[DD-RSH-CAM] anatase titanium dioxide (I41/amd, #141), Pd at an interstitial site: d_min(Pd–O), q = +4 = 1.93 Å, d_min(Pd–O), q = +2 = 1.98 Å, d_min(Pd–O), q = +1 = 2.12 Å, d_min(Pd–O), q = 0 = 2.11 Å